Computed values

| Compound | Case | Method | Remark | Result |
|---|---|---|---|---|
| hydroxylated α-cristobalite SiO2(101) (single silanols, 4.9 OH/nm²) | Si atom (in C6H15O6Si; bonded to 3 O, and to O of the surface) of the adsorbed product of the step O-Si(OEt)3* + O3 → O-Si(OEt)2(OCHMe-OOOH)* (earlier: Si(OEt)4 binds at O-H and loses OEt as EtOH), coverage 0.61 per nm² | PBEsol ΔSCF on r²SCAN+rVV10 geometries | its lab check passed, but had no case like this; the product may have lower forms | EB(Si 2p3/2) (adsorbate-free surface E_vac = 0, calibrated to one experimental line) 108.48 eV; Si 2p3/2 core-level shift with respect to the substrate line 0.08 eV |
| H-terminated Si(100)-(2×1) (one H per dimer atom) | surface Si atom (bonded to H and 2 Si; level with the adsorbate-free surface's top heavy atom) beside adsorbed atomic F, coverage 0.85 per nm² | PBEsol ΔSCF on r²SCAN+rVV10 geometries | its lab check passed, but had no case like this; a bond of the surface opens | EB(Si 2p3/2) (adsorbate-free surface E_vac = 0, calibrated to one experimental line) 104.02 eV; Si 2p3/2 core-level shift with respect to the substrate line 0.03 eV |
| non-crystalline HfO2 carrying 6.7 fluorine atoms per nm² of surface | Si atom (bonded to 3 H and Si; one of 2 alike) of intact adsorbed Si2H6, coverage 0.84 per nm² | HSE06 ΔSCF on r²SCAN+rVV10 geometries | its lab check passed, but had no case like this; one small patch, and a learned potential made the glass; the surface is metastable, as it has a lower form | EB(Si 2p3/2) (adsorbate-free surface E_vac = 0, calibrated to one experimental line) 106.73 eV |
| bare CoSi2(111), ending in a Si-Co-Si trilayer | surface Si atom (bonded to 3 Co and Si, and to Hf of the adsorbate; level with the adsorbate-free surface's top heavy atom) beside intact adsorbed HfI4, coverage 0.91 per nm² | RPBE ΔSCF on r²SCAN+rVV10 geometries | its lab check passed, but had no case like this; at best metastable, as a reacted form is lower | binding energy of the Si 2p3/2 photoemission line (zero at the Fermi level, calibrated using one measured line) 98.86 eV; Si 2p3/2 core-level shift with respect to the substrate line -0.63 eV |